Calculations on CuMoCa2 (Immm, #71) with DFT (r2SCAN) (remark: the magnetic order is undecided) yield a net magnetic moment of 0.01 μB per atom.